Simulation summary

At the DFT (PBEsol) level, HfN$_{7}$Zr$_{6}$ (R$\bar{3}$m) shows a density of states within about 0.4 eV of the Fermi level of 0.325 states/eV per atom.